| compound | system | functional | remark | result |
|---|---|---|---|---|
| otherwise bare Si(001)-(2×1) | reaction BH2* → BH* + H* (decomposition of an adsorbed fragment; the group's H moves to a surface Si atom that is three or more bonds from its site, and its B atom bonds to a surface Si atom that is two bonds from its site) at the two atoms of one dimer (Si-BH2 and Si-H), 2.36 nm² cell | rev-vdW-DF2//r2SCAN+rVV10 | not checked against measurements; a bare dimer is flat rather than buckled in some state; the surface rearranged as it relaxed | reaction energy -0.25 eV; reaction energy (to the product, at the best site found) -0.63 eV |
| O-covered Mo(110) (0.9 O atoms per nm² on the terrace) | etch step *Mo + *O → MoO(g) (the Mo is an adatom, and takes O from the terrace), 1.12 nm² cell | RPBE//r2SCAN+rVV10 | not checked against measurements; the open-shell product is less sure | reaction energy (to the separated products) 5.57 eV; desorption energy of the gaseous product 5.08 eV |
| methylated amorphous SiO2 with 2.8 Si-CH3/nm² and 1.4 OH/nm² (model of SiOCH) | reaction imidazole → N2C3H3* + H* (by N-H scission, opening one of the surface's Si-O bonds), 1.45 nm² cell | rev-vdW-DF2//r2SCAN+rVV10 | not checked against measurements; one patch of a glass that a learned potential made; the slab may have a lower form | reaction energy (from the separated reactants to the adsorbed products) 0.95 eV |
| the reaction cyclo[C(CH3)CH2CH2CHCH]* → MeCpH* + H* on Rh(211) | MeCpH: 1-methylcyclopentadiene | optB88-vdW//rev-vdW-DF2 | not checked against measurements | reaction energy (each species adsorbed separately) -0.42 eV |
| surface reaction Zn(C2H5)(ads) + H(ads) → Zn(ads) + C2H6(ads) on Ru(0001) | - | rev-vdW-DF2 | this method puts whole depositions too far uphill | reaction energy (each species adsorbed separately) -0.11 eV |
| bare W(110) surface | reaction MoCl5 → MoCl4* + Cl* at a full inhibitor layer of acetic acid (bound by AcOH → C2H3O2* + ½ H2; 7.4 per nm²), less one molecule per cell,, 1.48 nm² cell | r2SCAN+rVV10 | not checked against measurements; a product has no bond to the surface, and might desorb; the inhibitors move aside, over an unknown barrier | reaction energy (from the separated reactants to the adsorbed products) -1.89 eV |
| F-covered Ir(111) (1.0 F atoms per nm² on the terrace) | etch step *IrF4 + *F → IrF5(g) (the Ir is an adatom, and takes F from the terrace), 1.02 nm² cell | RPBE//r2SCAN+rVV10 | not checked against measurements; other bonds change too; the open-shell product is less sure | reaction energy (to the separated products) 2.04 eV; desorption energy of the gaseous product 1.52 eV; desorption energy of the gaseous product (from its lowest adsorbed form found) 1.91 eV |
| CH3NHC(a) → CH3NC(a) + H(a) on CoAl(110)-Al/Co | - | optB88-vdW//rev-vdW-DF2 | not checked against measurements | reaction energy (each species adsorbed separately) -0.07 eV |